the reactant complex of the gas-phase ligand exchange Rh(CH2CHCH2)(CO)2 + Ga(CH3)3 → Rh(CH3)(CO)2 + Ga(CH2CHCH2)(CH3)2, singlet by ωB97X-D3(BJ) -> Rh-C bond length (bond that breaks during the reaction) 2.16 angstrom, Rh-C Mayer bond order (bond broken by the reaction) 1.65, Ga-C bond length (bond that breaks during the reaction) 1.99 angstrom, Ga-C Mayer bond order (bond broken by the reaction) 1.03, Rh-C internuclear distance for the bond formed in going from reactants to products 3.57 angstrom, MBO(Rh–C) for the bond formed during the reaction 0.00
product-side complex on the gas-phase ligand-exchange pathway from Rh(CH2CHCH2)3 + GeH4 to RhH(CH2CHCH2)2 + GeH3CH2CHCH2, singlet state by ωB97X-D3(BJ) -> Rh-C bond length (bond that breaks during the reaction) 2.23 angstrom, Rh-C Mayer bond order (bond broken by the reaction) 1.03, Ge-H bond length (bond that breaks during the reaction) 2.69 angstrom, Ge-H Mayer bond order (bond broken by the reaction) 0.04, Rh-H internuclear distance for the bond formed in going from reactants to products 1.57 angstrom, MBO(Rh–H) for the bond formed during the reaction 0.74
product complex of the gas-phase protolysis Rh(MeCp)(chd) + HI → Rh(chd)I + MeCpH, singlet; MeCpH: 1-methylcyclopentadiene, chd: 1,3-cyclohexadiene by ωB97X-D3(BJ) -> Rh-C bond length (bond that breaks during the reaction) 2.15 angstrom, Rh-C Mayer bond order (bond broken by the reaction) 2.02, H-I bond length (bond that breaks during the reaction) 2.73 angstrom, H-I Mayer bond order (bond broken by the reaction) 0.00, Rh-I internuclear distance for the bond formed in going from reactants to products 2.67 angstrom, MBO(Rh–I) for the bond formed during the reaction 0.76
gas-phase ligand exchange Rh(EtCp)(cod) + Al(CH3)3 → Rh(CH3)(cod) + Al(EtCp)(CH3)2, cod: 1,5-cyclooctadiene by ωB97X-D3(BJ) -> d(Rh-C) for the reacting bond of reactant 1 2.21 angstrom, Mayer bond order (MBO) of the reactive Rh–C bond in the first reactant 1.80, q_Hirshfeld(Rh) in the first reactant 0.35 e, reacting Al-C bond distance in reactant 2 1.96 angstrom, Al–C Mayer bond order in the second reactant (reacting bond) 1.05, Al Hirshfeld charge (reactant 2) 0.59 e